DFT results

When Na on Mg's site next to Ti on Mg's site in MgO (Fm-3m) (charge -1, spin 1, about C2v symmetry, nucleus: Na with 6 O at 2.21 to 2.23 Å, part of the defect, 2.96 Å from the atom with the most spin) is calculated with r2SCAN on HSE06 geometries, the sodium-23 electric quadrupole coupling constant eQV_zz/h is 0.39 MHz and the atomic spin population (Voronoi partitioning) is 0.003 electrons.